r2SCAN predicts that LaAlO3 in Imma has an average self-force constant of La of 195 N/m, an average self-force constant of Al of 318 N/m and an average self-force constant of O of 206 N/m. r2SCAN predicts that Cu6Fe2SnS8 in P-4m2 has an average self-force constant of Cu of 68 N/m, an average self-force constant of Fe of 167 N/m, an average self-force constant of Sn of 212 N/m and an average self-force constant of S of 150 N/m. r2SCAN gives rhombohedral F6RhY in R-3, No. 148 an average self-force constant of Y of 256 N/m, an average self-force constant of Rh of 607 N/m and an average self-force constant of F of 137 N/m. r2SCAN predicts that orthorhombic LaO7TaY2 in Cmcm, No. 63 has an average self-force constant of La of 193 N/m, an average self-force constant of Y of 221 N/m, an average self-force constant of Ta of 459 N/m and an average self-force constant of O of 186 N/m. r²SCAN+rVV10 predicts that KSn2Br5 in I4/mcm has an average self-force constant of K of 18 N/m, an average self-force constant of Sn of 58 N/m and an average self-force constant of Br of 44 N/m. r²SCAN+U predicts that Fe3Al2Si3O12 in Cc has an average self-force constant of Fe of 118 N/m, an average self-force constant of Al of 324 N/m, an average self-force constant of Si of 721 N/m and an average self-force constant of O of 311 N/m. r2SCAN gives SrTi(BO3)2 in R-3 an average self-force constant of Sr of 95 N/m, an average self-force constant of Ti of 355 N/m, an average self-force constant of B of 606 N/m and an average self-force constant of O of 324 N/m. r2SCAN predicts that trigonal LiSe2Zr in P-3m1, No. 164 has an average self-force constant of Li of 24 N/m, an average self-force constant of Zr of 120 N/m and an average self-force constant of Se of 117 N/m. r2SCAN gives La6SbO12 in R-3 an average self-force constant of La of 145 N/m, an average self-force constant of Sb of 424 N/m and an average self-force constant of O of 122 N/m. r²SCAN+rVV10 predicts that monoclinic MgTe4Y2 in C2/m, No. 12 has an average self-force constant of Y of 106 N/m, an average self-force constant of Mg of 49 N/m and an average self-force constant of Te of 84 N/m. r2SCAN gives rhombohedral Ag4GeP10 in R3m, No. 160 an average self-force constant of Ag of 76 N/m, an average self-force constant of Ge of 74 N/m and an average self-force constant of P of 205 N/m. r2SCAN predicts that triclinic AuBaF6 in P-1, No. 2 has an average self-force constant of Ba of 77 N/m, an average self-force constant of Au of 677 N/m and an average self-force constant of F of 115 N/m. r2SCAN predicts that Ca4RhO6 in R-3c has an average self-force constant of Ca of 123 N/m, an average self-force constant of Rh of 572 N/m and an average self-force constant of O of 154 N/m. r2SCAN gives rhombohedral SiO2 (silicon(IV) oxide) in R-3, No. 148 an average self-force constant of Si of 801 N/m and an average self-force constant of O of 423 N/m. r²SCAN+U predicts that monoclinic AgMnO7V2 in C2, No. 5 has an average self-force constant of Ag of 75 N/m, an average self-force constant of Mn of 253 N/m, an average self-force constant of V of 714 N/m and an average self-force constant of O of 227 N/m. r²SCAN+rVV10 predicts that AuIrF6 in P-1 has an average self-force constant of Au of 179 N/m, an average self-force constant of Ir of 809 N/m and an average self-force constant of F of 152 N/m. r²SCAN+U predicts that gamma-CoV2O6 in P-1 has an average self-force constant of Co of 177 N/m, an average self-force constant of V of 623 N/m and an average self-force constant of O of 248 N/m. r²SCAN+rVV10 gives Hg2GeO4 in Fddd an average self-force constant of Hg of 183 N/m, an average self-force constant of Ge of 543 N/m and an average self-force constant of O of 224 N/m. r²SCAN+rVV10 gives orthorhombic BeCrCs2S4 in Fddd, No. 70 an average self-force constant of Cs of 28 N/m, an average self-force constant of Be of 110 N/m, an average self-force constant of Cr of 313 N/m and an average self-force constant of S of 129 N/m. r2SCAN gives triclinic Cu3(PO4)2 (copper(II) orthophosphate) in P-1, No. 2 an average self-force constant of Cu of 201 N/m, an average self-force constant of P of 943 N/m and an average self-force constant of O of 343 N/m. r2SCAN predicts that Li3TaO4 in P2/c has an average self-force constant of Li of 55 N/m, an average self-force constant of Ta of 603 N/m and an average self-force constant of O of 223 N/m. r2SCAN gives trigonal BaN8SrV4 in P-31m, No. 162 an average self-force constant of Ba of 79 N/m, an average self-force constant of Sr of 80 N/m, an average self-force constant of V of 553 N/m and an average self-force constant of N of 248 N/m. r2SCAN gives NaCaAsO4 in Pnma an average self-force constant of Na of 58 N/m, an average self-force constant of Ca of 139 N/m, an average self-force constant of As of 806 N/m and an average self-force constant of O of 248 N/m. r²SCAN+U gives α-CrPO4-type Co2FeO12P3Sr an average self-force constant of Sr of 87 N/m, an average self-force constant of Co of 183 N/m, an average self-force constant of Fe of 265 N/m, an average self-force constant of P of 980 N/m and an average self-force constant of O of 334 N/m.